compound	symmetry	case	method	remark	result
tetragonal Rb2NaMnF6(100) slab	I4/mmm, no. 139	11.7 Å thick film	HISS	-	net moment 0.40 μB per atom
GaAl3N2Sb2	Cmm2	-	PBEsol	-	volume 18.7 Å³ per atom
ScNbGe	-	(001) film, about 7 Å thick (on the ordered crystal's own axes), with Sb for the outermost Sc	HISS+SOC	doubtful	work function 4.00 eV
tetragonal ScZrRuAg	P4mm, no. 99	Vac_Ru^0 center, 32-atom supercell	PBEsol	-	density of states within about 0.4 eV of the Fermi level 0.810 states/eV per atom
triclinic AgAu3O6	P1, no. 1	-	PBEsol	-	volume 13.0 Å³ per atom
orthorhombic Ca3InNSb2	Immm, no. 71	Te_Sb center, 1/10 substitution	PBEsol	-	density of states within about 0.4 eV of the Fermi level 0.126 states/eV per atom
orthorhombic ZrPtGe(001) slab	Pnma, no. 62	15.3 Å thick film	HSE06	-	work function 4.13 eV
RhPt3	I4/mmm	Fe substituting for Rh, 1 in 8	HSE06	doubtful	substitution energy -4.39 eV
tetragonal Ti2Nb(001) slab	I4/mmm, no. 139	17.5 Å thick film	LDA	-	work function 3.57 eV
BaSnBi2	-	(001) surface slab, around 9 Å in thickness, indices relative to the ordered structure's axes	PBEsol	-	density of states within about 0.2 eV of the Fermi level 0.543 states/eV per atom
monoclinic CsCuCdSeS	C2/m, no. 12	-	vdW-DF2	-	energy of formation -0.84 eV per atom
rhombohedral Pd5Ni	R32, no. 155	-	MACE-MPA-0 (machine-learned potential)	-	bulk modulus 149 GPa